{"formula": "TlVO2(TeO3)", "sg": "Pna21", "xc": "DFT (r2SCAN)", "density [g/cm³]": 6.18, "energy above competing phases [meV/atom]": -11, "cohesive energy [eV/atom]": 4.63, "expt.": "density = 6.103 g/cm³ (single crystal, calculated from X-ray cell, X-ray diffraction)"}
{"formula": "Ni3In2Ga", "sg": "P6/mmm", "xc": "DFT (r2SCAN)", "density [g/cm³]": 8.18, "cohesive energy [eV/atom]": 3.84, "states at Fermi level [per eV per atom]": 0.37}
{"formula": "Pd2AsTe3Se3", "sg": "R3", "xc": "DFT-LDA", "density [g/cm³]": 7.75, "states at Fermi level [per eV per atom]": 0.46}
{"formula": "lithium zinc thiophosphate (LiZnPS4)", "sg": "I-4", "xc": "r2SCAN+rVV10", "density [g/cm³]": 2.63, "energy above competing phases [meV/atom]": -2, "cohesive energy [eV/atom]": 3.52}
{"formula": "scandium oxybromide (ScOBr)", "sg": "P4/nmm", "xc": "DFT (r2SCAN)", "density [g/cm³]": 4.16, "energy above competing phases [meV/atom]": 51, "cohesive energy [eV/atom]": 5.74}
{"formula": "LaPd2Ge2", "sg": "I4/mmm", "xc": "DFT (r2SCAN)", "density [g/cm³]": 8.47, "energy above competing phases [meV/atom]": -27, "cohesive energy [eV/atom]": 4.86, "states at Fermi level [per eV per atom]": 0.51}
{"formula": "LiBaVO4", "sg": "I-4", "xc": "DFT (r2SCAN)", "density [g/cm³]": 3.98, "energy above competing phases [meV/atom]": 37, "cohesive energy [eV/atom]": 5.69}
{"formula": "SrPd3", "sg": "Pm-3m", "xc": "DFT (r2SCAN)", "density [g/cm³]": 9.09, "energy above competing phases [meV/atom]": 169, "cohesive energy [eV/atom]": 3.89, "states at Fermi level [per eV per atom]": 0.66}
{"formula": "strontium tellurite (SrTeO3)", "sg": "R3c", "xc": "DFT (r2SCAN)", "density [g/cm³]": 4.94, "energy above competing phases [meV/atom]": 85, "cohesive energy [eV/atom]": 4.54, "expt.": "SrTeO3 (phase not stated): density = 4.82 g/cm³"}
{"formula": "KMgAlF6", "sg": "Imma", "xc": "r2SCAN+rVV10", "density [g/cm³]": 2.82, "energy above competing phases [meV/atom]": 15, "cohesive energy [eV/atom]": 5.05}
{"formula": "ScTiO3", "sg": "Pnma", "xc": "r2SCAN+U", "density [g/cm³]": 4.38, "energy above competing phases [meV/atom]": 50}
{"formula": "antifluorite potassium hexabromoplatinate", "xc": "rev-vdW-DF2", "density [g/cm³]": 4.62, "energy above competing phases [meV/atom]": 6, "expt.": "density = 4.66 g/cm³"}
{"formula": "Mg2InGa", "sg": "Fm-3m", "xc": "DFT (r2SCAN)", "density [g/cm³]": 4.66, "energy above competing phases [meV/atom]": 65, "states at Fermi level [per eV per atom]": 0.26}
{"formula": "LiBeBN2", "sg": "Pmm2", "xc": "DFT (r2SCAN)", "density [g/cm³]": 2.07, "energy above competing phases [meV/atom]": 60, "cohesive energy [eV/atom]": 5.33}
{"formula": "Ac2Zr3O9", "sg": "P-1", "xc": "DFT (r2SCAN)", "density [g/cm³]": 7.27, "energy above competing phases [meV/atom]": 51, "cohesive energy [eV/atom]": 7.26}
{"formula": "LuHS", "sg": "P63/mmc", "xc": "r2SCAN+D4", "density [g/cm³]": 8.26, "energy above competing phases [meV/atom]": 31}